First-principles data

formula & space group & system & theory & result \\
\hline
SnZnAg$_2$TeS$_3$ (001) surface & Cm & - & r2SCAN+rVV10 & surface energy σ 0.5 J m-2 \\
KNaS$_{2}$O$_{7}$ & P-1 & - & DFT (r2SCAN) & enthalpy of formation -1.8 eV per atom \\
Sr3Zr2O7 & Cmc21 & - & DFT (r2SCAN) & net magnetic moment μ 0.0 μB per atom \\
Bi$_{8}$CoIn$_{3}$Nb$_{4}$O$_{28}$ & P2 & - & DFT (r2SCAN) & net magnetic moment μ 0.0 μB per atom \\
Hf3NiO & Cmcm & - & DFT (r2SCAN) & ρ 13.14 g cm⁻³; cohesive energy E$_{c}$ 6.68 eV per atom; electronic density of states at the Fermi level N(E$_{F}$) 0.617 per eV per atom \\
Ba$_{7}$PbBi$_{2}$O$_{2}$ & I4/mmm & - & DFT (r2SCAN) & ρ 6.27 g cm⁻³; cohesive energy E$_{c}$ 3.93 eV per atom; electronic density of states at the Fermi level N(E$_{F}$) 0.005 per eV per atom \\
Sr$_{3}$CaAg$_{4}$ & Pm & - & DFT (r2SCAN) & cell volume per atom 30 Å³ per atom \\
Y3AlO6 & Cmc21 & - & DFT (r2SCAN) & net magnetic moment μ 0.0 μB per atom \\
ThAu$_{2}$ & P6/mmm & - & r2SCAN+rVV10 & ρ 15.50 g cm⁻³; E$_{hull}$ (compound itself excluded from the hull) -66 meV/atom; cohesive energy E$_{c}$ 5.42 eV per atom; electronic density of states at the Fermi level N(E$_{F}$) 0.51 per eV per atom \\
Ag8InGa7O16 & P1 & (100) surface & DFT (r2SCAN) & surface energy σ 1.0 J m-2 \\
Cu$_{2}$ZnSiTe$_{2}$S$_{2}$ & Fmm2 & - & r2SCAN+rVV10 & cell volume per atom 22 Å³ per atom \\
Ba$_{4}$O$_{3}$ & R-3m & - & optB88-vdW & net magnetic moment μ 0.0 μB per atom \\